Simulation summary

La2Rh3Ge (R-3m), neutral Ge vacancy, 24-atom cell by hybrid DFT (HSE06) → density of states within about 0.4 eV of the Fermi energy 0.351 states/eV per atom